Simulation summary

r²SCAN molecular dynamics predicts that a primary knock-on gallium atom in GaP (gallium phosphide) in F-43m (primary knock-on atom with 4 bonds to P, initial velocity along [1 1 0.17], 28° from head-on with a bonded neighbor, aimed 0.5 Å wide of the Ga atom 3.8 Å ahead, 144-atom system at 0 K) has a greatest kinetic energy of any other atom (after a recoil of 20.6 eV) of 6.5 eV, a greatest kinetic energy of any other atom (after a recoil of 24.8 eV) of 7.7 eV, a greatest kinetic energy of any other atom (after a recoil of 29.7 eV) of 9.0 eV, a greatest kinetic energy of any other atom (after a recoil of 32.6 eV) of 9.7 eV and a greatest kinetic energy of any other atom (after a recoil of 35.7 eV) of 10.4 eV.